Calculated properties

* sixfold-coordinated site on ScF3(100), reaction ScI3* → Sc vacancy + ScI3(g) at a top Sc atom (originally bonded to 6 F), lateral cell area of 1.62 nm²: rev-vdW-DF2//r²SCAN+rVV10 (remark: not checked against measurements; a state may be metastable; includes a rearrangement of the surface; the vacancy's form may be peculiar to r2SCAN+rVV10) energy required for desorption of the etch product 3.64 eV